DFT (PBEsol) run on YAlN2 in Pmmn (remark: doubtful) finished: electron band mass = 0.34 m_e
mBJ run on ordered AlP0.6As0.4 in R3m, No. 160 finished: electron band mass = 0.37 m_e
DFT-LDA run on Zn7S6Se in Imm2, -1.5% biaxial strain in the (001) plane finished: electron band mass = 0.16 m_e
DFT (PBE) run on GeZr2TiO8 in Pmm2, No. 25, on the lattice of HfZr2TiO8 finished: electron band mass = 0.53 m_e
optB88-vdW run on LiCH3O3 in Pna21, -1.5% biaxial strain in the (001) plane finished: electron band mass = 2.81 m_e
DFT (PBEsol) run on Cd2ZnS2Se in Imm2, No. 44, +1% uniaxial strain along [100] finished: electron band mass = 0.10 m_e
PBE+D3(BJ) run on ordered W0.5Mo0.5Se2 in P-6m2, No. 187 finished: electron band mass = 0.49 m_e
DFT (PBE) run on AlInGaN3 in I4mm, No. 107, on the lattice of ScInGaN3 (remark: doubtful) finished: electron band mass = 0.29 m_e
DFT (PBEsol) run on MnZn4S5 in P3m1, -2.4% biaxial strain in the (11-20) plane (remark: doubtful: the gap is so narrow that the bands may be inverted) finished: electron band mass = 2.45 m_e
AM05 run on LiPb2LaTi4O12 in I4/mmm (remark: doubtful) finished: electron band mass = 0.61 m_e
DFT (PBEsol) run on ordered Ti0.5Zr0.5O2 in R-3m, No. 166 finished: electron band mass = 1.60 m_e
DFT (PBEsol) run on Mg4Se3Te in Cm finished: electron band mass = 0.19 m_e
DFT-LDA run on Al3As2Sb in Cm, +3% biaxial strain in the (001) plane, other dimensions held finished: electron band mass = 0.08 m_e
DFT (PBEsol) run on W2MoO9 in Cmmm, No. 65 (remark: doubtful: the gap is so narrow that the bands may be inverted) finished: electron band mass = 0.22 m_e
r2SCAN meta-GGA run on InAlO3 in R32, +2.25% uniaxial strain along [0001], other dimensions held finished: electron band mass = 0.28 m_e
r2SCAN meta-GGA run on InTe (indium monotelluride) in P-6m2, No. 187, +1.5% biaxial strain in the (0001) plane, other dimensions held finished: electron band mass = 0.07 m_e [experimental value: unstrained InTe (tetragonal, I4/mcm): electron mass = 0.09 m_e]